Computed values

compound, symmetry, case, theory, result
(0001) VPd₃ surface, "P6₃/mmc, #194", film 6.6 angstroms in thickness, r2SCAN, density of states within about 0.2 eV of the Fermi level 0.703 states/eV per atom; spin polarisation near the Fermi level 58.37 %; largest spin moment on one atom 2.111 μB
Rh₃Sn, "P6₃/mmc, #194", -, r2SCAN, density of states within about 0.2 eV of the Fermi level 0.795 states/eV per atom
(100) PdAl₃ surface, "Pnma, #62", film 16.8 angstroms in thickness, PBEsol, density of states within about 0.2 eV of the Fermi level 0.358 states/eV per atom
(101̄1) RuPt₂Al₄ surface, "R3̄m, #166", film 10.8 angstroms in thickness, MS-PBEl, density of states within about 0.2 eV of the Fermi level 0.391 states/eV per atom
(112̄0) YHfN₂ surface, "R3̄m, #166", film 4.9 angstroms in thickness, r²SCAN+SOC, density of states within about 0.2 eV of the Fermi level 0.512 states/eV per atom
SrScP, P4/nmm, "(100) surface, 22.9 Å film", PBEsol, density of states within about 0.2 eV of the Fermi level 0.834 states/eV per atom
(110) Fe₃Co₃Ni surface, "I4mm, #107", film 6.9 angstroms in thickness, PBEsol, density of states within about 0.2 eV of the Fermi level 1.177 states/eV per atom; spin polarisation near the Fermi level -64.88 %; largest spin moment on one atom 2.909 μB
(001) Ta₅W₆Mo surface, "Immm, #71", film 20.3 angstroms in thickness, LDA, density of states within about 0.2 eV of the Fermi level 0.656 states/eV per atom
Au4Si, C2221, "(001) surface, 7.8 Å film", PBEsol, density of states within about 0.2 eV of the Fermi level 0.359 states/eV per atom
(110) Ir₃Ni surface, "P4/mmm, #123", film 3.8 angstroms in thickness, PBEsol, density of states within about 0.2 eV of the Fermi level 1.843 states/eV per atom
(100) CaNiPN surface, "P4/nmm, #129", film 10.9 angstroms in thickness, r2SCAN, density of states within about 0.2 eV of the Fermi level 0.355 states/eV per atom
(101) FeCo₄ surface, "I4/m, #87", film 7.6 angstroms in thickness, PBEsol, density of states within about 0.2 eV of the Fermi level 1.190 states/eV per atom; spin polarisation near the Fermi level -67.44 %; largest spin moment on one atom 2.794 μB